- 4H-SiC (0001) bearing a single OH on each uppermost Si atom, ordered monolayer of the silanetriol C12H12O3Si (O-H* + R-Si(OH)3 → O-Si(OH)2R* + H2O, R = biphenyl-4-yl), 3.49 molecules per square nanometre, with 2 in the computational cell: rev-vdW-DF2 (remark: this kind of calculation missed its lab check; on the hexagonally stacked one of this polytype's two terraces; such changes were mostly too negative; the silanes aren't cross-linked; the uncoated slab has two close forms, which differ in work function) work function change upon coating (vacuum level shift, no band bending) -0.67 eV
- initially bare amorphous Al2O3, after adsorbing 14.4 HCl per nm², 1.11 nm² cell: HSE06//r²SCAN+rVV10 (remark: a rebuilt layer, which a real surface needn't reach; one patch of a glass that a learned potential made) vacuum-referenced VBM of the slab's upper half -8.80 eV, lowest unoccupied state in the upper half of the slab, referenced to the vacuum level -2.88 eV
- anatase TiO2 [I41/amd], vanadium (V, which isn't a vacancy) on Ti's site, net spin 1 μB at charge 0 and 2 μB at charge -1: DD-r²SCAN (remark: such values missed their lab check) Franck-Condon photoionization energy for electron release from charge -1 1.90 eV
- (2×2)-O_hcp/Ru(0001) at θ_O = 0.25, C atom (in C8H20N2Si; bonded to 3 H and C; C-C 1.52 Å) of reacted SiH2(NHtBu)2 (split into C8H20N2Si (on O and Ru) and 2 × H (on Ru)), 0.57 nm⁻² coverage: r²SCAN ΔSCF on r²SCAN+rVV10 geometries (remark: not checked against measurements; other products may be lower) core-level C 1s binding-energy shift (relative to C bonded to 3 H and C in gaseous SiH2(NHtBu)2, after adding the adsorbate-free surface's work function) -0.63 eV, initial-state part of the C 1s shift (relative to C bonded to 3 H and C in gaseous SiH2(NHtBu)2, after adding the adsorbate-free surface's work function) 1.99 eV, final-state (screening) part of the C 1s shift (relative to C bonded to 3 H and C in gaseous SiH2(NHtBu)2, after adding the adsorbate-free surface's work function) -2.62 eV